AgAuNiSn intermetallic (P3m1, no. 156), external pressure of 2.5 GPa by DFT (r2SCAN) => calculated electronic band gap 0.00 eV
La2NiCu (Fm-3m) by SevenNet-0 (machine-learned potential) => B_0 61 GPa
Ba₂Ge₂AsP₃ (C2, no. 5), +1.6% [001] uniaxial strain by DFT (r2SCAN) => calculated electronic band gap 0.66 eV
PbTaNO₂ (P4/mmm, no. 123), lattice parameters set to BaTaNO₂ values by DFT-LDA => calculated minimum direct energy gap 0.627 eV
LuScO3 (R3c) by DFT (PBEsol) (remark: doubtful) => hole effective mass (harmonic mean over directions) 1.478 m₀
Hf₂TaTiCr₈ intermetallic (P-4m2, no. 115) by MS-B86bl => average DOS within approximately ±0.4 eV of the Fermi level 0.625 states/eV per atom
SrOsF₆ (strontium osmium fluoride) (R-3, no. 148) by hybrid DFT (HSE06) (remark: doubtful: the run may have ended in a false, metastable or unconverged electronic or spin state) => minimum optical phonon frequency ω_min at the Γ point (imaginary modes negative) -535.2 1/cm
La₄PTe₃ (I4/mmm, no. 139) by DFT-LDA => average DOS within approximately ±0.2 eV of the Fermi level 0.585 states/eV per atom
L12 Mn₃Ge, +1.6% equibiaxial strain in (111), other strain components zero by GAM => net magnetization 2.83 μ_B/atom; vs lab value: unstrained Mn3Ge (D0_22, I4/mmm): saturation moment per atom = 0.23 μB (298 K, composition Mn3.4Ge)
Lu₆O₃N₂ (C2/m, no. 12) by DFT (r2SCAN) => average DOS within approximately ±0.4 eV of the Fermi level 0.328 states/eV per atom
Nb₂MoRu intermetallic (P4/mmm, no. 123) by OFR2 => volume 16.0 Å³ per atom
Ta₄RuFe₃ intermetallic (P4/mmm, no. 123) by hybrid DFT (HSE06) => volume 15.1 Å³ per atom